Computed values

Cs4Bi2O5(11-1) surface (C2/m) by r2SCAN+rVV10 -> surface energy 0.29 J/m²
L12 Pt3Sn(211) surface (Pm-3m) by DFT (PBEsol) -> surface energy 1.72 J/m²
YbSc4O6(025) surface (Cmcm) by DFT (PBEsol) -> surface energy 1.18 J/m²
Cu2Cd3Ge4S12(107) surface (I-4) by r2SCAN meta-GGA (remark: may be polar) -> surface energy 0.53 J/m²
fluorite-type PtAl2(111) surface by r2SCAN meta-GGA -> surface energy 1.29 J/m²
Ga2ZrSn4O13(10-1) surface (P2/m) by r2SCAN meta-GGA -> surface energy 1.34 J/m²
Ti5TcO12(100) surface (P-42_1m) by r2SCAN meta-GGA -> surface energy 1.06 J/m²
Cu3Zn2Al3(10-17) surface (R-3m) by r2SCAN meta-GGA -> surface energy 1.05 J/m²
Mo2Tc2C3(10-13) surface (P-6m2) by r2SCAN meta-GGA -> surface energy 3.47 J/m²
ordered AlSe0.5S0.5(10-17) surface (R3m) by r2SCAN meta-GGA (remark: may be polar) -> surface energy 0.54 J/m²
Mg2Cu(113) surface (Fddd) by r2SCAN meta-GGA -> surface energy 1.11 J/m²
Pt2CoAl(111) surface (P4/mmm) by r2SCAN meta-GGA -> surface energy 1.72 J/m²
Cu3Sn(001) surface (Cmcm) by r2SCAN meta-GGA -> surface energy 1.01 J/m²
KGdN2H2 (R-3m), (0001) surface by r2SCAN meta-GGA (remark: may be polar) -> surface energy 0.90 J/m²
CaAl3(11-20) surface (P6_3/mmc) by r2SCAN+rVV10 -> surface energy 0.97 J/m²
TaVO5(30-2) surface (P2_1/c) by r2SCAN+U+rVV10 -> surface energy 0.98 J/m²
VS(100) surface (P6_3/mmc) by r2SCAN meta-GGA -> surface energy 1.31 J/m²
Y12AuTa3O28(011) surface (P2) by r2SCAN meta-GGA (remark: may be polar) -> surface energy 1.26 J/m²
Cs12Ag6Bi5AuCl36(13-1) surface (C2/m) by r2SCAN meta-GGA -> surface energy 0.17 J/m²
BiBO3(11-2) surface (P2_1/c) by r2SCAN meta-GGA -> surface energy 0.43 J/m²
K3Na2Ag3Sn4O12 (C2/m), (13-2) surface by r2SCAN meta-GGA -> surface energy 0.66 J/m²
LiNiAl2(110) surface (Fm-3m), treated as non-magnetic by r2SCAN meta-GGA -> surface energy 1.34 J/m²
ThAl3(221) surface (Pm-3m) by r2SCAN meta-GGA -> surface energy 0.92 J/m²
ScZr2TlC2S2(0001) surface (R-3m) by r2SCAN meta-GGA -> surface energy 0.08 J/m²